DFT results

According to DFT-HSE06, a pair made of magnesium replacing hafnium and the oxygen vacancy in hafnium zirconate [No. 7] (O site, 2 Hf + 1 Zr neighbours at a mean 2.11 Å, net moment 1 μB at charge +1 and 0 μB at charge 0) (remark: one charge is never the lowest (negative U); such barriers missed their lab check, and real ones can be far lower) has a classical capture barrier from the configuration-coordinate curves (electron capture at charge +1) of 2.38 eV.